With HISS, we obtain for an Ag substitutional on Pt in Cu5Pt2Ge in No. 55 (1 in every 8 substituted) a density of electronic states g(E) within roughly 0.4 eV on either side of the Fermi level of 0.227 states/eV per atom.